Simulation summary

reaction SiCl<sub>3</sub>(NH<sub>2</sub>)(g) + e⁻ → SiCl<sub>2</sub>(NH<sub>2</sub>)⁺(g) + Cl⁻(g) + e⁻ by CCSD(T)//ωB97X-D3(BJ) (remark: not checked against measurements) -> 0 K thermochemical limit for the reaction 8.21 eV
wurtzite GaN, Ta on the Ga site by DD-RSH-CAM -> emission FWHM at 300 K for hole capture in charge state +1 0.58 eV
bare Ru(0001), inhibitor layer of trichloro(propyl)silane (bound by Si(nPr)Cl3 → SiC3H7Cl* + 2 Cl*), 1.57 nm² cell, 0.6 molecules per nm² by r²SCAN+rVV10 (remark: the first product reacted further) -> van der Waals footprint of the molecules as a fraction of the surface area 0.35, largest opening diameter 7.1 Å, mean z<sub>top</sub> of the molecules above the surface 4.3 Å
Si–O bond scission by HF(aq) in the Si(OH)<sub>3</sub>-OB(OH)<sub>2</sub> cluster model of borosilicate glass, 3 additional explicit H₂O, etchant at 1 mol L⁻¹, associative reaction path by B3LYP-D4/C-PCM (remark: this method missed its lab check) -> Gibbs free energy rise ΔG (25 °C, between the two barrier-defining points of ωB97M-V) 56.0 kJ mol⁻¹
amorphous Si<sub>2</sub>N<sub>2</sub>O surface terminated with 1.7 NH<sub>2</sub>, 3.4 OH and 3.4 NH groups per nm², reaction N-H* + Hf(NEtMe)4 → N-Hf(NEtMe)3* + HNEtMe (Hf(NEtMe)4 = tetrakis(ethylmethylamido)hafnium), 1.18 nm² periodic slab, gas held at 10 Pa by transition-state theory on rev-vdW-DF2//r²SCAN+rVV10 (remark: this method missed its lab check on sticking probabilities; crowded by its periodic images; its edge-sharing tetrahedra may be unusually reactive; one patch of a glass that a learned potential made; the slab has a lower form; with estimated vibrations) -> common logarithm of the forward reaction rate coefficient (per second, from the adsorbed state) at 250 °C 4.9
amorphous MoO<sub>3</sub> with 4.1 × 10¹⁴ OH/cm² (model of Mo native oxide), reaction O-H* + hexyne → O-(hexyne·H)* (hexyne = 3-hexyne), supercell area of 1.46 nm² by rev-vdW-DF2//r²SCAN+rVV10 (remark: not checked against measurements; a structure isn't fully relaxed; one patch of a glass that a learned potential made) -> energy of the adsorbed products relative to the separated reactants, with surface annealing -1.68 eV
tetragonal (P42/nmc) HfO2 with Ti on 3.12% of the cation sites, stress-free, one quasi-random Hf31TiO64 cell by r²SCAN+rVV10 (remark: not checked against measurements) -> one third of the trace of the optical dielectric tensor 4.81
amorphous InGaZnO4 (cooled at 270 K/ps), O atom (bonded to 1 Ga and 3 Zn; to 1 Ga and 2 Zn without the defect; 3.05 Å from the defect) at interstitial H (charge +1; as a hydroxyl; nearest metals Zn at 2.3 Å, Zn at 2.4 Å, Ga at 2.5 Å, Ga at 2.8 Å and In at 3.2 Å) by r2SCAN (remark: such values missed their lab check; a learned potential made the glass) -> nuclear quadrupole coupling constant C_Q of ¹⁷O -3.11 MHz, quadrupolar asymmetry parameter η<sub>Q</sub> 0.68
wurtzite AlN with Y on 16.7% of the cation sites, (0001) film at +2% biaxial strain, one quasi-random Al40Y8N48 cell by r²SCAN+rVV10 (remark: not checked against measurements) -> ε<sub>⊥</sub>^S (static, E ⊥ c) 9.49, clamped static relative permittivity along the c axis 11.93
diamond cubic Si (space group Fd-3m), Zn on Si's site next to interstitial F, charge +1, C1 symmetry, local vibrational mode: the only one, mainly a stretch of Si-F by r2SCAN -> KE(defect F)/KE(mode) 0.64, squared amplitude of the normalized mass-weighted eigenvector on a Si atom 1.64 Å from the defect F 0.36, angle between ⟨111⟩ and the displacement of the defect F atom 5 deg
5-layer stack of GaSe in AbbA CaaC AbbA CaaC AbbA stacking, stacking sequence read from the bottom up, capital letters denote anions by rev-vdW-DF2 with spin-orbit coupling (remark: not checked against measurements) -> computed band gap E<sub>g</sub> 0.93 eV
phosphorus diffusion along the Σ5 (310)[001] symmetric tilt grain boundary in fcc copper by RPBE (remark: the same calculation in r2SCAN missed its lab check; may depend on the cell's width) -> sum of migration energy along [1-30] and any defect formation energy 1.25 eV, activation energy difference relative to bulk diffusion, along the easiest direction -0.77 eV, effective boundary activation energy with segregation, Q<sub>gb</sub> + E<sub>seg</sub>, minus the bulk activation energy (lowest-Q direction) -1.42 eV
hydroxylated monoclinic ZrO2(-111), with 4.5 bridging OH per nm², reaction O-H* + MoO2Cl2 → O-MoO2Cl* + HCl at a full inhibitor layer of bis(dimethylamino)dimethylsilane (bound by SiMe2(NMe2)2 + H* → SiC4H12N* + C2H7N; 2.3 per nm²), 1.33 nm² cell, gas at 10 Pa by transition-state theory on HSE06-D3(BJ)//r²SCAN+rVV10 (remark: not checked against measurements; an unconfirmed saddle; the reference layer relaxed to a lower form; with estimated vibrations) -> Arrhenius parameter E<sub>a</sub> for the rate constant from the adsorbed state at 400 °C 1.69 eV, common logarithm of the forward reaction rate coefficient (per second, from the adsorbed state) at 400 °C -1.7, log10 of the reaction probability per impingement at T = 400 °C -15.7
the product complex of the gas-phase silylation Cu(hfac)(vtms) + SiH4 → Cu(SiH3)(vtms) + Hhfac, singlet; Hhfac: hexafluoroacetylacetone (enol), hfac: hexafluoroacetylacetonate, vtms: vinyltrimethylsilane, SiC5H12 by ωB97X-D3(BJ) -> Cu–O distance (bond broken in the reaction) 3.08 Å, MBO(Cu–O) for the bond broken during the reaction 0.00, H–Si distance (bond broken in the reaction) 4.08 Å, MBO(H–Si) for the bond broken during the reaction 0.00, copper–silicon distance for the bond that the reaction forms 2.29 Å, Mayer bond order of the Cu–Si bond formed in the reaction 0.97
non-polar Pbcn phase of ZrO<sub>2</sub> with 12.5% of the cations replaced by Sc and 12.5% by Nb, zero stress, one Zr<sub>24</sub>Sc<sub>4</sub>Nb<sub>4</sub>O<sub>64</sub> special quasirandom structure (SQS) by r²SCAN+rVV10 (remark: not checked against measurements) -> shortest pseudocubic lattice parameter 4.959 Å, intermediate pseudocubic lattice parameter 5.179 Å, longest cell edge in the pseudocubic setting 5.657 Å
CH3CCH adsorbed on Si-terminated Mo5Si3(110) by detailed balance with unit sticking on RPBE//rev-vdW-DF2 (remark: the same calculation in rev-vdW-DF2 missed its lab check on binding energies) -> log10 k<sub>des</sub> (s⁻¹) at 200 °C -0.4, log10 k<sub>des</sub> (s⁻¹) at 300 °C 2.7, log10 k<sub>des</sub> (s⁻¹) at 400 °C 5.0
sphalerite ZnTe, interstitial Mg by HSE06 (remark: a lower state may be missing; the guest may have taken a host atom's site; spin-orbit coupling matters here, and is left out; this method missed its lab check) -> (2+/0) defect level above the top of the valence band 1.36 eV, (2+/0) defect level below the bottom of the conduction band 0.96 eV
α-Al<sub>2</sub>O<sub>3</sub> (space group #167), Ca on the Al site, charge-state-specific ground-state geometry by r2SCAN (remark: the supercell may bias an open shell's anisotropy; not checked against measurements) -> minimum principal component of the elastic dipole tensor for q = 0 (positive = expansive) 16.2 eV, middle principal value of the elastic dipole tensor P<sub>ij</sub> at q = 0 (positive = expands the crystal) 20.0 eV, largest principal value of the elastic dipole tensor in charge state 0 (positive for lattice expansion) 23.5 eV
t-HfO<sub>2</sub>:Al (P42/nmc) with 12.5% Al on the cation sublattice and 3.12% charge-compensating V_O on the O sublattice, epitaxial constraint: polar phase (001), biaxial strain +2%, orientation of lowest energy for this phase, 1 SQS, Hf<sub>28</sub>Al<sub>4</sub>O<sub>62</sub> by LDA (remark: not checked against measurements; the tetragonal cell is distorted, and is tetragonal only on average) -> one third of the trace of the optical dielectric tensor 4.83
tetragonal (P42/nmc) Hf0.5Zr0.5O2 with Y on 12.5% of the cation sites and W on 6.25% of the cation sites, stress-free, one quasi-random Hf13Zr13Y4W2O64 cell by PBEsol (remark: not checked against measurements; the tetragonal cell is distorted, and is tetragonal only on average) -> shortest pseudocubic lattice parameter 5.073 Å, intermediate pseudocubic lattice parameter 5.119 Å, longest cell edge in the pseudocubic setting 5.250 Å
a-SiO<sub>2</sub> slab with 4.1 surface OH per nm², reaction O-H* + MoO2Cl2 → O-MoO2Cl* + HCl at a full inhibitor layer of (3-aminopropyl)triethoxysilane (bound by APTES + H* → SiC7H18NO2* + C2H6O; 1.4 per nm²), 1.45 nm² periodic slab, gas held at 10 Pa by transition-state theory on HSE06-D3(BJ)//r²SCAN+rVV10 (remark: not checked against measurements; an unconfirmed saddle; one patch of a glass that a learned potential made; the separated products may be too high; the slab has a lower form; with estimated vibrations) -> log10 of the net rate per site in s⁻¹ at 250 °C, ignoring competing reactions -2.3, log10 of the net rate per site in s⁻¹ at 400 °C, ignoring competing reactions -2.1, log10 of the net rate per site in s⁻¹ at 550 °C, ignoring competing reactions -1.9
brookite TiO2 with 2 Pb for Ti and 2 O vacancies in 8 formula units, lowest-energy config. found, stress σ = 0 by LDA (remark: the same calculation in r2SCAN+rVV10 missed its lab check; the rutile cell is probably only metastable; the rutile cell is partly reconstructed; the brookite cell is probably only metastable; the brookite cell is partly reconstructed; these methods wrongly put other TiO2 phases below rutile; the brookite cell's phonons weren't tested) -> ΔE vs. rutile -91.2 meV per formula unit
amorphous In-Zn oxide (In:Zn = 1:5), In atom (with a share of the trapped electrons; neighbours O at 2.09, 2.18, 2.24 and 2.38 Å; nearest metal In at 2.80 Å; 2.05 Å from the defect) at an O vacancy holding one H (charge -1; as H on metal; the missing O was bonded to 3 In; nearest metals In at 2.1 Å, In at 2.1 Å, In at 2.3 Å, In at 3.5 Å and Zn at 3.5 Å) by LAK on r²SCAN geometries (remark: such values missed their lab check, which had only other elements; a learned potential made the glass; it may ionize in a larger cell; metals trap two of the electrons, and in HSE06 such forms are almost never as stable as charge +1) -> indium-115 quadrupolar coupling C_Q 384 MHz, quadrupolar asymmetry parameter η<sub>Q</sub> 0.66
aqueous [Cu(C2H7NO)(OH)(H2O)2]⁺, square pyramidal, doublet, ligand bound by 1 alcohol OH and 1 amine N, protonated at coordinated alcohol O; ligand, in any protonation state: ethanolamine by B3LYP-D4/C-PCM with no outer waters -> highest harmonic vibrational frequency 3836 cm⁻¹